Computed values

| Crystal | Symmetry | Theory | Atomic volume [Å³ per atom] |
|---|---|---|---|
| La6CBi3 | P21/c, No. 14 | r2SCAN+rVV10 | 33 |